Computed values

A nanosheet of Al3BN4 was studied in DFT (LDA), where its theoretical Eg equals 3.0 eV.
Within DFT-PBEsol, Co-site Mn (Mn_Co) in CoNiSi4 (space group P4/mmm) (substitution level 1/4) is found to have a cell length a of 3.780 Å, a c lattice constant of 5.346 Å, an average nearest-neighbor distance at the 8-coordinate dopant site of 2.301 Å and a change in average atomic volume of 0.685 %.
Within DFT (LDA), a (010)-oriented surface of WMo2 (space group Cmmm) (d_slab = 19.8 Å) is found to have a mean NN distance of 2.663 Å, a film thickness measured between the outermost atomic centers of 17.50 Å and a shortest interatomic distance of 2.613 Å.
Au2AgPd5In2 (space group Pm) was studied in LAK (remark: doubtful: it includes the strain energy of another functional's geometry), where its formation energy from the elements equals -0.1 eV/atom.
Within PET-OMat-S (machine-learned potential), a nanosheet of aluminum nitride (AlN) is found to have an in-plane ⟨Y2D⟩ of 106.7 N/m.
Within DFT-r2SCAN, the (001) surface of MnP-type WP (space group Pnma) (12.5 Å film) is found to have a vacuum work function of 4.9 eV.
Sb substituting for Si (site 1 of 5) in Ge3Si5 (space group P3m1) (under -3% of biaxial strain in the (0001) plane, 1 in 20) was studied in DFT-r2SCAN (remark: doubtful: it includes the strain energy of another functional's geometry), where its substitution energy equals 1.3 eV.
When InP (phase not stated) is measured, the ionisation energy is 5.69 eV (photothreshold). A (11-20)-oriented surface of wurtzite indium phosphide (space group P63mc) (d_slab = 6.3 Å) was studied in DFT-PBE, where its ionisation energy equals 5.5 eV.
The (001) surface of β-TaNO (space group P21/c) (7.7 Å film) was studied in DFT-PBE (remark: doubtful: it includes the strain energy of another functional's geometry), where its surface energy per unit area equals 1.5 J m⁻².
Within DFT-r2SCAN, the (110) surface of TiCoBi (space group F-43m) (6.3 Å film) is found to have a surface energy per unit area of 1.6 J m⁻².
When BN (cubic, F-43m) is measured, the electron affinity is -0.3 eV. Within r2SCAN+rVV10, a sheet of r-BN (space group R3m) (2 layers) (remark: doubtful) is found to have an electron affinity (EA) of 1.1 eV.
Within DFT-PBE, the (11-20) surface of Pb2SSe (space group R-3m) (4.3 Å film) is found to have an electron affinity (EA) of 3.1 eV.
Within DFT-PBEsol, Co-site Au (Au_Co) (next to 6 Co and 6 Cu) in Co2CuAg (space group P-6m2) (dopant: Au, 25%) is found to have a cell length a of 2.659 Å, a c lattice constant of 17.44 Å, an average nearest-neighbor distance at the 12-coordinate dopant site of 2.704 Å and a change in average atomic volume of 7.378 %.
Y2Ni2SiTe (space group R3m) was studied in DFT (LDA), where its cell length a equals 4.286 Å and its c lattice constant equals 21.30 Å.
A (110)-oriented surface of chalcopyrite Ga2PAs (d_slab = 9.8 Å) was studied in PET-OMat-S (machine-learned potential), where its surface energy per unit area equals 0.6 J m⁻².
A (100)-oriented surface of protactinium diantimonide (PaSb2) (space group P4/nmm) (d_slab = 4.3 Å) was studied in MACE-MPA-0 (machine-learned potential), where its surface energy per unit area equals 0.8 J m⁻².
Within DFT-PBE, the (11-20) surface of R8 Ge (space group R-3) (12.5 Å film, hydrogen-capped) is found to have a slab thickness between the outermost non-H nuclei of 11.99 Å and a d_min (non-H atoms only) of 2.436 Å.
Within PBE+D3(BJ), a sheet of MoPI (space group P63mc) (2 layers) is found to have an energy of cleavage of 1.3 J m⁻².
Within DFT-r2SCAN, ilmenite-type manganese metastannate is found to have a maximum local spin moment of 4.530 μ_B.
A (010)-oriented surface of iron diantimonide (FeSb2) (space group Pnnm) (d_slab = 6.4 Å) was studied in DFT-PBE (remark: doubtful), where its vacuum work function equals 4.6 eV.
A (010)-oriented surface of TaW2 (space group Fmmm) (d_slab = 4.6 Å) was studied in DFT-PBE, where its surface energy per unit area equals 2.9 J m⁻².
A neutral N vacancy (V_N) in InAlNSb (space group P3m1) (36-atom simulation cell, with respect to the elemental phases) was studied in PET-OMAD-S (machine-learned potential), where its formation enthalpy equals 0.7 eV.
A (110)-oriented surface of CsRb (space group Pm-3m) (d_slab = 12.2 Å) was studied in DFT-PBE, where its electronic DOS in a window of about ±0.2 eV centered on the Fermi energy equals 1.079 states/eV per atom.
TaNbAsP (space group Imm2) was studied in DFT-r2SCAN, where its cell length a equals 3.364 Å, its cell length b equals 3.414 Å, its c lattice constant equals 11.59 Å, its theoretical density equals 9.476 g/cm3, its mean NN distance equals 2.557 Å and its shortest interatomic distance equals 2.531 Å.